- Hf3SnS8, sheet: HSEsol electron affinity χ 6.3 eV
- WTe2, sheet: PBE electron affinity χ 3.6 eV
- MgO, sheet: PBE electron affinity χ 2.0 eV
- S$_{3}$Se$_{3}$Sn$_{2}$Ti, free-standing 2D crystal, +1% uniaxial strain along a shortest lattice vector: SCAN (remark: doubtful) electron affinity χ 6.1 eV